First-principles data

HSE06 predicts that a Te_{P} center in zinc-blende boron phosphide (space group F-43m) (chemical potentials referenced to the elemental phases) (remark: not checked against measurements) has a defect formation enthalpy with the Fermi energy at midgap of 3.17 eV, a thermodynamically stable charge state at E_F = E_VBM + E_g/2 of 1 e and a formation energy E_f of the defect with charge +1 for a Fermi level at the top of the valence band of 2.19 eV. r2SCAN+rVV10 with HSE06 band edges gives a H_{Te} center in rhombohedral bismuth(III) telluride (Wyckoff site 6c, coordinated by 3 Bi and 2 Te at an average distance of 3.36 Å, chemical potentials set to those of the pure elements) (remark: not checked against measurements) a defect formation enthalpy with the Fermi energy at midgap of 1.82 eV and a thermodynamically stable charge state at E_F = E_VBM + E_g/2 of 1 e. r2SCAN+rVV10 with HSE06 band edges predicts that Pb on Bi's site in BiSbTe3 (space group P2/m) (an ordered alloy, with the pure elements as reservoirs) (remark: an unsure finite-size correction; not checked against measurements) has a defect formation enthalpy with the Fermi energy at midgap of -0.32 eV and a thermodynamically stable charge state at E_F = E_VBM + E_g/2 of -1 e. HSE06 gives a Si_{i} center in ordered Mg0.125Zn0.875Se (space group F-43m) (ordered structure, atoms exchanged with the bulk elements) (remark: a lower state may be missing; not checked against measurements) a defect formation enthalpy with the Fermi energy at midgap of 3.66 eV, a thermodynamically stable charge state at E_F = E_VBM + E_g/2 of 2 e, a formation energy E_f of the defect with charge +2 for a Fermi level at the top of the valence band of 1.16 eV and a formation energy E_f of the defect with charge 0 for a Fermi level at the top of the valence band of 4.26 eV.